{"formula": "hydroxylated α-cristobalite SiO2(101) with 4.9 single silanols per nm²", "case": "reaction O-Fe(C5H5)* + H2S → O-Fe(SH)* + CpH (co-reactant's ligand exchange; following O-H* + FeCp2 → O-Fe(C5H5)* + CpH; the grafted Fe is bonded to one O and one OH of the surface), slab model with a 1.63 nm² lateral cell", "xc": "ωB97M-V//r²SCAN+rVV10", "remark": "r2SCAN+rVV10 missed its lab check on barriers", "surface reaction barrier from the adsorbed reactant, E_act [eV]": 0.83, "E_TS relative to separated reactants [eV]": 0.30, "reverse activation barrier measured from the adsorbed final state [eV]": 0.84, "ΔE‡_overall, largest rise from any state to a subsequent one, desorption step included [eV]": 0.83}